First-principles data

1. GaN(0001), with OH on three in four of the top Ga atoms and H2O on the rest, after adsorbing 5.7 HF per nm², 1.05 nm² cell: HSE06//r²SCAN+rVV10 (remark: a rebuilt layer, which a real surface needn't reach; the polar slab has an unscreened field; the starting surface has a lower form) change in the vacuum level from the unmodified surface, with potentials aligned deep in the slab 0.85 eV
2. near-interfacial O_i defect in the SiO2-on-4H-SiC(11-20) structure, 0.4 Å into the amorphous SiO2 from interface 2, bonded to 1 C + 2 Si at charge 0, bonded to 2 Si at charge -2: HSE (remark: one site in one model; its rebonding leaves an atom further out short of a bond; its depth differs with its charge) net spin magnetic moment in charge state -1 1 μ_B, shortest bond length of the O atom, to Si, charge state -1 1.621 Å, IAO charge of the O atom, charge state -1 -0.94 e, largest atomic Hirshfeld spin population, on C, charge state -1 0.56 μ_B
3. C [Fd-3m], Te on C's site next to a vacancy of C, in the lowest form on its migration path: HSE (remark: depends on the cell's size; the same calculation in r2SCAN missed its lab check) relaxation volume in charge state 0 10.2 Å^3
4. the reaction CH2CHCHC* → CHCHCHC* + H* on Al/Cu-terminated θ-CuAl2(101): r²SCAN+rVV10//rev-vdW-DF2 (remark: not checked against measurements; the surface itself rearranges) ΔE_rxn (species adsorbed separately) 0.24 eV